Calculated properties

According to harmonic transition-state theory on rev-vdW-DF2, the bond-breaking step that turns adsorbed SiF₃ into adsorbed SiF₂ plus fluorine adatom on Si/Ti-terminated Ti₅Si₃(0001) (remark: this method missed its lab check on barriers; the program warned about an electronic state) has a log10 of the forward rate constant in s⁻¹ (200 °C) of 3.0, a log10 of the forward rate constant in s⁻¹ (300 °C) of 4.8, a log10 of the forward rate constant in s⁻¹ (400 °C) of 6.1 and a log10 of the backward rate constant in s⁻¹ (300 °C, per site at unit coverages) of -2.6.
At the rev-vdW-DF2 level, an adsorbed tungsten cluster of 5 atoms on graphene (lowest-energy isomer identified, without surface reaction) (remark: the same calculation in r2SCAN+rVV10 missed its lab check) shows a binding energy per atom against isolated adatoms (positive if bound) of 4.35 eV, an energy to detach one atom as an isolated adatom of 5.76 eV, an energy per atom relative to the bulk metal of 3.68 eV, a binding energy per atom against free atoms (positive if bound) of 5.05 eV and an energy to split into adsorbed clusters of 3 and 2 atoms of 6.52 eV.
According to rev-vdW-DF2 with HSE06 band edges, the point defect Liᵢ in zinc-blende indium antimonide [F4̄3m] (chemical potentials referenced to the elemental phases) (remark: an unsure finite-size correction; a lower state may be missing; not checked against measurements) has a formation energy with Fermi level in mid gap of -0.87 eV and a most stable charge with Fermi level in mid gap of 1 e.
According to PBEsol on rescaled r2SCAN geometries, cleavage on the (110) plane of BaSnO3 [Pm-3m] (cubic perovskite structure, a cut that shares one atomic plane's atoms between the two sides, with O outermost on both sides) (remark: not checked against measurements; may depend on the slab's thickness) has a relaxed work of separation (both faces together, in the 1×1 cell) of 2.61 J/m².
According to r2SCAN, an O atom (bonded to 3 Ga; 2.78 Å from the defect) at an O vacancy holding one H (charge -1; as H on metal; the missing O was bonded to 3 Ga; nearest metals Ga at 1.8 Å, Ga at 1.8 Å, Ga at 2.0 Å, Ga at 3.3 Å and Ga at 3.6 Å) in amorphous In-Ga mixed oxide with a molar In-to-Ga ratio of 1:5 (remark: not checked against measurements; a learned potential made the glass; metals trap two of the electrons, and in HSE06 such forms are almost never as stable as charge +1; without the cell's charged background, about 0.2 eV higher per unit of positive charge; with the core hole its sign may differ) has an initial-state O 1s binding-energy shift (relative to its element's mean in the defect-free film) of -0.67 eV and an initial-state O 1s binding-energy shift (relative to the same atom without the defect) of -0.05 eV.
At the r2SCAN level, an O atom (bonded to 2 Ga and 2 Zn; 3.96 Å from the defect) at interstitial H (charge -1; as a hydroxyl; nearest metals Zn at 2.2 Å, Zn at 2.3 Å, Zn at 2.4 Å, Zn at 2.5 Å and Zn at 2.8 Å) in amorphous Ga-Zn mixed oxide with a molar Ga-to-Zn ratio of 1:1 (remark: not checked against measurements; a learned potential made the glass; metals trap two of the electrons; includes a lasting rearrangement of the glass; without the cell's charged background, about 0.2 eV higher per unit of positive charge; with the core hole its sign may differ) shows an initial-state O 1s binding-energy shift (relative to its element's mean in the defect-free film) of 0.02 eV and an initial-state O 1s binding-energy shift (relative to the same atom without the defect) of 0.15 eV.
At the r2SCAN+rVV10//rev-vdW-DF2 level, Co(iPr-dad)2 adsorbed on Co/Si-terminated CoSi(100) precovered with 15.4 Si per nm² (1.56 nm² cell, iPr-dad: 1,4-diisopropyl-1,4-diazabutadiene) (remark: the same calculation in rev-vdW-DF2 missed its lab check on clean surfaces; the surface itself rearranges; an adsorbed state may be short-lived; the layer is metastable; the slab's lower magnetic state isn't used) shows an adsorption energy (negative if bound) of -1.85 eV.
At the DD-PBE0 on HSE06 geometries level, the point defect W_Al in wurtzite aluminum nitride (charge +2, spin 1/2, about Cs symmetry, nucleus: Al with 4 N at 1.86 to 1.94 Å, 3.08 Å from the atom with the most spin) shows a quadrupole coupling eQVzz/h of ²⁷Al of 8.57 MHz and a net spin on the atom (in its Voronoi cell) of 0.011 electrons.
According to rev-vdW-DF2//r2SCAN+rVV10, the removal of one surface atom as GeH2(g) on Ge(110), with one H on each top Ge atom, after adsorbing 8.8 H per nm² (1.36 nm² cell) (remark: not checked against measurements; a rebuilt layer, which a real surface needn't reach; an upper bound) has a removal energy (at the easiest site found, with any ligands taken from the surface) of 2.02 eV.
According to HSE06 on r2SCAN geometries, an O atom (neighbours Ga at 1.85 Å (which has 4 O), Ga at 2.13 Å (5 O), In at 2.22 Å (4 O), In at 2.61 Å (4 O); 2.95 Å from the defect) at an O vacancy with one H 2.4 Å away (charge 0; as H on metal; the missing O was bonded to 2 In, 1 Ga and 1 Zn; the metals nearest to the vacant site are In at 2.0 Å, In at 2.1 Å, Ga at 2.2 Å, Zn at 2.5 Å and Zn at 3.6 Å) in amorphous mixed oxide of indium, gallium and zinc in the atomic proportions 1:3:2 (remark: a learned potential made the glass; this form is never the stable one in HSE06) has a net s spin on the atom (in its PAW sphere) of 0.016 electrons and a net p spin on the atom (in its PAW sphere) of 0.062 electrons.
At the DD-RSH-CAM + a hydrogenic model with r2SCAN's band mass level, the point defect Alᵢ in zinc-blende cadmium telluride [F4̄3m] (remark: a lower state may be missing; spin-orbit coupling matters here, and is left out; the guest may have taken a host atom's site; this method missed its lab check) shows a transition level above valence band (+1/0) of 1.95 eV and a transition level below conduction band (+1/0) of 0.01 eV.
At the r2SCAN level, HfN (hafnium nitride) [Fm3̄m] (sheared along [112̄] on (111), cell otherwise free to relax) shows a distance between the Hf-N neighbours that the load stretches most (at 0% shear strain) of 2.261 Å, a distance between the Hf-N neighbours that the load stretches most (at 1.4% shear strain) of 2.267 Å, a distance between the Hf-N neighbours that the load stretches most (at 3.5% shear strain) of 2.277 Å, a distance between the Hf-N neighbours that the load stretches most (at 7% shear strain) of 2.295 Å, a distance between the Hf-N neighbours that the load stretches most (at 10.5% shear strain) of 2.316 Å and a distance between the Hf-N neighbours that the load stretches most (at 14% shear strain) of 2.339 Å.